Computed values

1. tetragonal GeNiO<sub>4</sub>Zn (P4<sub>1</sub>22): r2SCAN+U shifted to the HSE06 gap E<sub>onset</sub> (direct absorption, α = 1/μm) 4.50 eV, computed optical absorption onset relative to E<sub>g</sub> 0.85 eV, E<sub>onset</sub> (direct absorption, α = 10/μm) 5.09 eV, absorption coefficient at 589 nm from direct transitions 0.00 per μm, limiting efficiency of a 0.5-micrometre-thick solar cell based on the direct absorption spectrum 0.0 %